Computed values

The (110) surface of CrFeCoGa (F-43m) (4.0 Å film) was studied in vdW-DF (remark: doubtful), where its net magnetic moment equals 0.0 μB/atom.
Within HSE06, the AuPd4W (110) surface (Pmmm) (9.1 Å film) (remark: doubtful: it includes the strain energy of another functional's geometry) is found to have a surface energy of 1.4 J/m2.
Al substituting for Ga (site 2 of 6) in Ga3P2As (P3m1) (1 in 24) was studied in M06-SX, where its theoretical widest gap near the Fermi level equals 1.901 eV and its theoretical gap between filled and empty levels equals 1.901 eV.
Within r2SCAN, Mg4Pt2PdAu (R-3m) is found to have a density of states within about 0.4 eV of the Fermi level of 0.314 states/eV per atom.
ZnLiCl3 (Cmc21) was studied in r2SCAN+D3(BJ), where its lattice constant a equals 3.665 Å, its lattice constant b equals 19.13 Å and its lattice constant c equals 6.089 Å.
the Al5Ni2Ta (100) surface (I4/mmm) (9.8 Å film) was studied in PBEsol, where its density of states within about 0.2 eV of the Fermi level equals 0.370 states/eV per atom.
Within r2SCAN, the PtLa2N2 (001) surface (I4/mmm) (12.6 Å film) (remark: doubtful) is found to have a work function of 2.3 eV.
Sn replacing As (SnAs) in CoCuAs (P4/nmm) (1 in 8) was studied in PET-OMat-S (machine-learned potential), where its substitution energy equals 0.6 eV.
A neutral native Sr interstitial (Sr_i) in Pt3IrSr2Ge4 (P-4m2) (30-atom cell) was studied in PBEsol, where its density of states within about 0.4 eV of the Fermi level equals 0.410 states/eV per atom.
Within r2SCAN, the MoHfGe (100) surface (Pnma) (13.9 Å film) is found to have a work function of 3.2 eV.
Hg replacing Cd (HgCd) in ordered Mg0.5Cd0.5SiP2 (I-4) (1 in 4) was studied in r2SCANh, where its theoretical widest gap near the Fermi level equals 2.224 eV and its theoretical gap between filled and empty levels equals 2.224 eV.
Within rev-vdW-DF2, neutral antisite Sc on the Sn sublattice (ScSn) in SnPtRuSc (I-4m2) (32-atom cell) is found to have a density of states within about 0.4 eV of the Fermi level of 0.329 states/eV per atom.
A neutral Ti vacancy (VTi) (14-fold site) in Al2NiTi6 (P-62m) (27-atom cell) was studied in r2SCAN+rVV10, where its density of states within about 0.4 eV of the Fermi level equals 1.073 states/eV per atom.
A sheet of BaSbSe2F (P21/c) (1 layer) was studied in HSE06+D3, where its theoretical band gap equals 2.2 eV.
CoAgF4 (Cmmm) was studied in r2SCAN+rVV10 (remark: not the ground state), where its theoretical widest gap near the Fermi level equals 0.334 eV and its theoretical gap between filled and empty levels equals 0.334 eV.
Within HSE06, the ordered Mg0.5Hg0.25Zn0.25Te (11-20) surface (P3m1) (6.7 Å film) is found to have an electron affinity of 3.3 eV.
Ag replacing Rh (AgRh) in RhIrHfSc (F-43m) (1 in 8) was studied in r2SCAN, where its substitution energy equals 1.8 eV.
LaSbP2 (Cm) was studied in PBEsol+D3(BJ) (remark: doubtful: it includes the strain energy of another functional's geometry), where its formation energy equals -0.7 eV/atom.
Within r2SCAN, the Co4RhIr3 (11-20) surface (R3m) (5.3 Å film) is found to have a mean distance to the nearest neighbour of 2.416 Å, a distance between the film's outermost nuclei of 4.111 Å and a shortest distance between two atoms of 2.301 Å.
A neutral Ga-on-Cu antisite (next to 8 Cu and 4 Ga) in AuCu5Ga2 (I4/mmm) (32-atom cell) was studied in r2SCAN, where its density of states within about 0.4 eV of the Fermi level equals 0.282 states/eV per atom.
Si replacing Al (SiAl) (site 2 of 2) in Al2CuAg3 (P3m1) (1 in 8) was studied in HSE12s, where its density of states within about 0.4 eV of the Fermi level equals 0.273 states/eV per atom.
FeZrP (Pnma) was studied in WC, where its density of states within about 0.4 eV of the Fermi level equals 0.736 states/eV per atom.
Na replacing Ir (NaIr) in Sn2Ir (Fm-3m) (1 in 8) was studied in HSEsol, where its density of states within about 0.4 eV of the Fermi level equals 0.269 states/eV per atom.
the AuRbC2 (110) surface (P4/mmm) (9.5 Å film) was studied in HSE12+SOC, where its theoretical smallest direct gap equals 3.060 eV.